With hybrid DFT (HSE06), we obtain for CoKCl3(10-10) in P63/mmc (thickness t = 5.9 Å) an electron affinity (EA) of 2.55 eV.

Calculations on the (0001) surface of Sr4HgPb2 in R-3m (9.2 Å film) with DFT (r2SCAN) yield an electron affinity (EA) of 2.14 eV.

With DFT-LDA, we obtain for Sc2SbBi(010) in Pbcm (thickness t = 3.6 Å) an electron affinity (EA) of 5.07 eV.

Calculations on a sheet of NaSnBr3 in Cmc21 (1 layer) with hybrid DFT (HSE06) yield an electron affinity (EA) of 3.72 eV.

Calculations on In3BiSe6(010) in P21/m (thickness t = 8.3 Å) with r2SCAN+rVV10 yield an electron affinity (EA) of 4.21 eV.

With r2SCAN+D3(BJ)-ATM, we obtain for B2NP(100) in Pmn21 (thickness t = 7.2 Å) an electron affinity (EA) of 3.94 eV.

Calculations on an atomically thin sheet of ordered Sn0.5Ge0.5S0.5Te0.5 in Pm (1 layer thick) with rVV10 (remark: doubtful) yield an electron affinity (EA) of 4.34 eV.

With PBEsol+D3(BJ), we obtain for ordered Cd0.8Hg0.2Se0.4Te0.6(010) in R3m (thickness t = 6.7 Å) an electron affinity (EA) of 3.90 eV.

With DFT (PBEsol), we obtain for WCa2O5(001) in C2 (thickness t = 16.1 Å) an electron affinity (EA) of 2.03 eV.

With DFT (r2SCAN), we obtain for TiPrNaO4(100) in P4/nmm (thickness t = 3.7 Å) an electron affinity (EA) of 2.34 eV.

Calculations on the (001) surface of BaZnCl4 in Pbcn (3.4 Å film) with vdW-DF2 yield an electron affinity (EA) of 3.48 eV.

Calculations on the (110) surface of UTi2O6 in C2/m (3.4 Å film) with DFT (PBEsol) yield an electron affinity (EA) of 3.88 eV.